[DFT-PBEsol] BaSr in P-3m1, (10-10) surface, 14.7 Å film: surface energy σ = 0.40 J/m²
[DFT-HSE06] Ge4SSe2Te in Pm, sheet, 3 layers: computed minimum vertical band gap = 1.415 eV
[DFT-PBEsol] MoTa3 in P4/nmm, (101) surface plane, film thickness 9.4 Å: work function φ = 3.84 eV
[DFT (LDA)] MgS in P42/mnm: ΔEf = -1.52 eV atom⁻¹ [experimental value: MgS (Fm-3m): formation enthalpy -346 kJ/mol (298.15 K)]
[DFT-HSE06] orthorhombic perovskite CuSeO3, Te substitutional on Se (TeSe), 25% Te doping: computed ε(lowest unoccupied) − ε(highest occupied) = 2.902 eV, net spin magnetisation per cell = 4 μB, maximum atom-resolved spin moment = 0.746 μB
[DFT-PBEsol] AlMnSi in I4mm, (110) surface plane, film thickness 8.5 Å: average distance from each atom to its closest neighbor = 2.427 angstrom, slab thickness d between the centres of the outermost atoms = 6.502 angstrom, closest atom–atom distance = 2.357 angstrom
[MS0] Mg4IrRh3 in R-3m, neutral Ir-on-Mg antisite (next to 3 Ir and 5 Rh), 32-atom cell, from the pure elements (remark: doubtful: it includes the strain energy of another functional's geometry): defect formation enthalpy ΔHf = 0.76 eV
[DFT-r2SCAN] β-PtO2 in Pnnm, (110) surface, 12.7 Å film: average distance from each atom to its closest neighbor = 1.996 angstrom, slab thickness d between the centres of the outermost atoms = 12.13 angstrom, closest atom–atom distance = 1.984 angstrom
[DFT-HSE06] K2SnSeTe in P21/m: ΔEf = -0.91 eV atom⁻¹
[DFT-r2SCAN] Li2Cs2SeS in P-1: volume per atom = 37.2 Å³/atom
[rev-vdW-DF2] Sn2In3RhSc3 in P-62m, (10-10) surface plane, film thickness 6.3 Å: work function φ = 4.12 eV
[DFT-r2SCAN] In3Pd4Hf in I4/mmm, neutral In-on-Pd antisite (InPd), 32-atom cell, chemical potentials of the pure elements: defect formation enthalpy ΔHf = 2.32 eV